formula & symmetry & method & result \\
\hline
InSnS2 & P-1 & r2SCAN+rVV10 & electron DOS mass mde 1.7 m_0; electron effective density of states (Nc) at 300 K 5.6e+19 per cm³; E_CB2 − E_CB1 0.10 eV; valence-band hole effective mass 0.69 m_0; density-of-states mass md* for holes 1.5 m_0; hole effective density of states (Nv) at 300 K 4.5e+19 per cm³ \\
C12H30Cl3CoN6 & R-3 & r2SCAN+rVV10 & electron DOS mass mde 24 m_0; electron effective density of states (Nc) at 300 K 2.9e+21 per cm³; E_CB2 − E_CB1 0.00 eV; density-of-states mass md* for holes 31 m_0; hole effective density of states (Nv) at 300 K 4.4e+21 per cm³; splitting of the top two valence bands 0.00 eV \\
BaPbF4 & P4/mmm & r2SCAN meta-GGA & electron DOS mass mde 0.53 m_0; electron effective density of states (Nc) at 300 K 9.8e+18 per cm³; E_CB2 − E_CB1 3.08 eV; valence-band hole effective mass 3.2 m_0; density-of-states mass md* for holes 3.1 m_0; hole effective density of states (Nv) at 300 K 1.4e+20 per cm³ \\
LiCr5S8 & Cm & r2SCAN meta-GGA & electron DOS mass mde 8.7 m_0; electron effective density of states (Nc) at 300 K 6.4e+20 per cm³; E(next same-spin CB) − E(lowest CB) 0.00 eV; valence-band hole effective mass 9.3 m_0; density-of-states mass md* for holes 7.1 m_0; hole effective density of states (Nv) at 300 K 4.8e+20 per cm³ \\
Ga2TeSeS & Cc & r2SCAN+rVV10 & electron DOS mass mde 0.61 m_0; electron effective density of states (Nc) at 300 K 1.2e+19 per cm³; E_CB2 − E_CB1 0.02 eV; valence-band hole effective mass 0.93 m_0; density-of-states mass md* for holes 1.3 m_0; hole effective density of states (Nv) at 300 K 3.9e+19 per cm³ \\
UTaO5 & P2221 & r2SCAN+U & electron DOS mass mde 3.3 m_0; electron effective density of states (Nc) at 300 K 1.5e+20 per cm³; E(next same-spin CB) − E(lowest CB) 0.00 eV; valence-band hole effective mass 19 m_0; density-of-states mass md* for holes 14 m_0; hole effective density of states (Nv) at 300 K 1.3e+21 per cm³ \\
Ba5SnS6 & C2/m & r2SCAN+rVV10 & electron DOS mass mde 1.1 m_0; electron effective density of states (Nc) at 300 K 2.9e+19 per cm³; E_CB2 − E_CB1 0.54 eV; valence-band hole effective mass 2.4 m_0; density-of-states mass md* for holes 5.9 m_0; hole effective density of states (Nv) at 300 K 3.6e+20 per cm³ \\
Li2EuScF8 & I-4 & r2SCAN meta-GGA & electron DOS mass mde 34 m_0; electron effective density of states (Nc) at 300 K 5.1e+21 per cm³; E(next same-spin CB) − E(lowest CB) 4.60 eV; energy separation to the opposite-spin conduction band minimum 3.75 eV; spacing between the uppermost valence band and the next one of like spin 0.00 eV; absolute energy difference between the majority- and minority-spin VBMs 1.42 eV \\